Simulation summary

monoclinic ZrO₂, N-N pair (N_O–N_O), charge +3, spin 1/2, on the O site with 3 Zr at a mean 2.09 Å and the O site with 3 Zr at a mean 2.09 Å, about C1 symmetry, nucleus: O with 4 Zr at 2.15 to 2.27 Å, 2.99 Å from the atom with the most spin; PBEsol on HSE06 geometries; ¹⁷O isotropic hyperfine coupling constant: -2.35 MHz; anisotropic ¹⁷O hyperfine coupling constant b (A∥ = a + 2b): -2.61 MHz; ∫(ρ↑ − ρ↓) dV over the atom's Voronoi cell: 0.018 electrons
monoclinic HfO2 (P21/c), In on Hf's site next to Ta on Hf's site, charge -1, spin 1/2, about C1 symmetry, nucleus: O with 3 Hf at 2.12 to 2.27 Å and 1 Ta at 2.18 Å, 2.18 Å from the atom with the most spin; r2SCAN on HSE06 geometries (remark: in a test radical the isotropic part was over 25% off the all-electron value); ¹⁷O isotropic hyperfine coupling constant: -2.37 MHz; anisotropic ¹⁷O hyperfine coupling constant b (A∥ = a + 2b): -3.12 MHz
alpha-Al₂O₃, Ga-C pair (Ga_Al–C_O), charge +3, spin 1/2, about C1 symmetry, nucleus: O with 3 Al at 1.82 to 1.96 Å and 1 Ga at 1.91 Å, 2.69 Å from the atom with the most spin; DD-PBE0 on HSE06 geometries; ¹⁷O isotropic hyperfine coupling constant: -13.0 MHz; anisotropic ¹⁷O hyperfine coupling constant b (A∥ = a + 2b): -6.28 MHz; ¹⁷O NQCC: 2.66 MHz; ∫(ρ↑ − ρ↓) dV over the atom's Voronoi cell: 0.034 electrons
ZrHfO₄ (No. 7), W at the Hf position, polar orthorhombic phase, Hf and Zr in alternate (001) planes, charge 0, spin 1, about C1 symmetry, nucleus: O with 1 Hf at 2.05 Å, 1 W at 2.12 Å and 1 Zr at 2.13 Å, 2.12 Å from the atom with the most spin; r2SCAN on HSE06 geometries (remark: in a test radical the isotropic part was over 25% off the all-electron value); ¹⁷O isotropic hyperfine coupling constant: -2.87 MHz; anisotropic ¹⁷O hyperfine coupling constant b (A∥ = a + 2b): 1.52 MHz